Simulation summary

Task: estimate the r2SCAN+rVV10 result for Rb12O3Br5 in P-62m.
Answer: mass per unit volume 3.40 g/cm^3, energy relative to competing phases 28 meV atom⁻¹, atomization energy per atom 2.78 eV/atom and Fermi-level density of states 0.11 per eV per atom